Calculated properties

## bare Ni(111) surface, ordered monolayer of the phosphonic acid C18H39O3P (R-PO(OH)2 → RPO3H* + ½ H2, R = octadecyl), molecular coverage 3.85 nm⁻², 1 per periodic cell
BEEF-vdW on rev-vdW-DF2 geometries results
remark: not checked against measurements; uncertain by about 0.2 μB
spin moment change Δm_s of the FM slab on coating: 0.2 μB per molecule